Computed values

V6SiC3 (P21/m) by r2SCAN => r²SCAN fraction of the positive part of CTE(300 K) compensated by modes with γi < 0 0.00 %, mean linear thermal expansion coefficient at 300 K within the full quasi-harmonic approximation (r2SCAN) 6.1 ppm/°C, mean linear CTE mismatch with 21 × 10⁻⁶/K at 300 K (r2SCAN) 15.0 ppm/°C
ZrNb2C3 (P63/mmc) by anisotropic Eliashberg theory in r2SCAN => anisotropic Eliashberg Tc (r2SCAN) 5.8 K
NaCaLaZn₃O₆ (P2₁2₁2₁) by r2SCAN => bulk modulus K 76 GPa
PdAl3O6H2 (P-3m1), (10-12) surface by r2SCAN => specific surface energy 1.11 J/m2
Bi2MoO6 (Pca21) by r2SCAN => calculated Kane parameter Ep for the transition across the lowest direct bandgap 0.02 eV
Sr₈Sb₄SeS (I4̄) by r2SCAN+rVV10 => modulus of rigidity 20 GPa, Young's modulus E 51 GPa
AgScTe2 (P63mc), temperature: 900, bands: hse06, carriers: holes, doping: 19 by phonons at Γ and the response to a field (r2SCAN) => static dielectric constant used in AMSET 17.9, ħω_po 26 meV
NbSe₂ (niobium diselenide) (R3̄m) by r2SCAN+D4 => calculated band gap 0.00 eV [lab value: NbSe2 (2H, P63/mmc): band gap = 0 eV (a metal, no gap)]
ScTi2B2N2 (P-6m2) by r2SCAN (remark: the magnetic order is undecided) => magnetic moment per atom 0.06 μ_B/atom
zircon-type yttrium arsenate by fully quasi-harmonic phonons in HSE06 (with r2SCAN's k-mesh correction) => directionally averaged coefficient of linear thermal expansion at 300 K from HSE06 within the full quasiharmonic approximation 4.4 ppm/°C
ZnBeO₂ (I4̄2d), temperature: 300 by r2SCAN => lattice thermal conductivity along the c axis at 300 K (BTE, r2SCAN) 23.49 W/m·K
Tl₂Sc₂Te₃Se (R3̄m), gap: G0W0, wavelength: 365, period: 100, width: 30, height: 150 by Meep, on r2SCAN with the gap of G0W0 from r2SCAN => 365 nm extinction ratio as a wire-grid polarizer 24.0 dB, WGP transmission T (λ = 365 nm) 66 %
CdGa₂SnP₄ (Pc) by r2SCAN+rVV10 => lattice contribution to the thermal conductivity along a at 300 K (Boltzmann transport, r2SCAN functional) 25.45 W/m·K, phonon thermal conductivity along b at 300 K from r²SCAN Boltzmann transport calculations 21.97 W/m·K, lattice thermal conductivity along the c axis at 300 K (BTE, r2SCAN) 22.91 W/m·K, r2SCAN BTE mean free path Λ50 at 50% thermal conductivity accumulation at 300 K 461.8 nm, κL (avg., isotopically pure, 300 K, r2SCAN-BTE) 24.99 W/m·K, relative weight of four-phonon processes in the scattering of heat-conducting phonons at 300 K (r2SCAN Boltzmann transport) 14.1 %
FeRuTe₂Se₂ (Pm) by r2SCAN+rVV10 => modulus of rigidity 84 GPa, Young's modulus E 204 GPa
ScFe (Pm3̄m) by r2SCAN => maximum magnetic moment on an individual atom 2.68 Bohr magnetons, μ_0M_s 0.51 T, spin polarization ratio at the Fermi energy (absolute value) 64 %, energetic preference for ferromagnetism over the lowest-lying alternative ordering 19 meV per magnetic atom
BaAg₂O₂(211) surface (I4₁/amd) by r2SCAN (remark: perhaps lowered by a distortion) => specific surface energy 0.74 J/m2